PBEsol ΔSCF on r2SCAN+rVV10 geometries predicts that an N atom (bonded to 2 C and Zr, and to Al of the surface; one of 3 alike) of intact adsorbed Zr(NEtMe)4 on bare α-Al2O3(0001) (coverage 0.73 per nm²) (remark: not checked against measurements) has a N 1s CLS vs. N bonded to 2 C and Zr in gaseous tetrakis(ethylmethylamido)zirconium(IV) of 0.78 eV.
HSE06 ΔSCF on r2SCAN geometries gives C on Si's site next to interstitial O in beta-Si3N4 (P63/m) (charge -2, atom: N with 1 C at 1.43 Å and 2 Si at 1.77 to 1.79 Å, 1.4 Å from the defect) (remark: such values missed their lab check) a nitrogen 1s core-electron binding energy minus its value at the same site in the defect-free lattice of -0.11 eV and a N 1s binding energy minus its site-averaged value in the defect-free lattice of -0.01 eV.
HSE06 ΔSCF predicts that an N atom (bonded to 4 Si at 1.82 to 1.89 Å; 4.4 Å from the defect's centre; 1.7 Å into the amorphous Si3N4 from the interface) at an O vacancy (charge +2; 1.4 Å into the amorphous SiO2 from the interface) in a stack of SiO2-covered Si3N4 (remark: atoms' shifts narrowly missed their lab check; one small model of the interface) has a N 1s core-level shift relative to the same atom in the defect-free structure of 2.44 eV.
r2SCAN ΔSCF on r2SCAN+rVV10 geometries predicts that an N atom (in C8H27MoN4; bonded to 2 C and Mo) of reacted Mo(NMe2)4 (turned into C8H27MoN4 (with H3 from the slab, on O)) on fully oxygen-covered TiN(111), with the O adatoms extending the N sublattice and a third of them carrying H (surface coverage 1.08 nm⁻²) (remark: not checked against measurements; an idealized termination; other products may be lower; the hole is probably overscreened in this small cell; a charge-transfer final state, so the main line may lie higher) has a core-level N 1s binding-energy shift (relative to N bonded to 2 C and Mo in gaseous Mo(NMe2)4, after adding the adsorbate-free surface's work function) of -0.87 eV and a final-state (screening) part of the N 1s shift (relative to N bonded to 2 C and Mo in gaseous Mo(NMe2)4, after adding the adsorbate-free surface's work function) of -2.00 eV.
PBEsol ΔSCF on r2SCAN geometries gives a nitrogen-site vacancy (V_N) in wurtzite aluminum nitride (P6_3mc, no. 186) (charge +1, atom: N with 4 Al at 1.86 to 1.92 Å, 3.1 Å from the defect) (remark: such values missed their lab check) a ΔEB(N 1s) relative to the perfect crystal of 0.55 eV.
r2SCAN ΔSCF predicts that a hydrogen interstitial (H_i) in wurtzite gallium nitride (P6_3mc, no. 186) (charge +1, atom: N with 1 H at 1.01 Å and 3 Ga at 1.95 Å, 1.0 Å from the defect) (remark: such values missed their lab check) has a ΔEB(N 1s) relative to the perfect crystal of 1.32 eV, an initial-state contribution to the N 1s core-level shift relative to the perfect crystal of 0.93 eV and a final-state contribution to the N 1s core-level shift relative to the perfect crystal of 0.39 eV.
PBEsol ΔSCF on r2SCAN+rVV10 geometries predicts that an N atom (in C8H25N4Sn; bonded to 2 C and Sn, and to Hf of the surface) of reacted Sn(NMe2)4 (turned into C8H25N4Sn (with H from the slab, on Hf and O)) on amorphous HfO2 surface with OH at an areal density of 6.7 nm⁻² (surface coverage 0.84 nm⁻²) (remark: not checked against measurements; one small patch, and a learned potential made the glass; other products may be lower) has a ΔBE(N 1s) relative to N bound to 2 C and Sn in TDMASn vapor of -0.75 eV.
HSE06 ΔSCF gives an N atom (bonded to 3 Si at 1.66 to 1.78 Å; 2.6 Å from the defect's centre; 4.5 Å into the amorphous Si3N4 from the interface at the Ga face (0001) of GaN) at an N vacancy (charge +1; 5.5 Å into the amorphous Si3N4 from the interface at the Ga face (0001) of GaN) in a stack of Si3N4/GaN stack with interfaces on the polar GaN faces (remark: atoms' shifts narrowly missed their lab check; one small model of the interface; includes this model's interface dipole) a N 1s core-level shift relative to the mean binding energy inside defect-free GaN of 0.05 eV.